r2SCAN+U predicts that monoclinic TaFeCa₂O₆ [P2₁/c, no. 14] has a max. atomic moment of 4.03 Bohr magnetons, a magnetisation μ_0M of 0.00 T and a ferromagnetic stabilization energy relative to the lowest competing magnetic order of -19 meV per magnetic atom.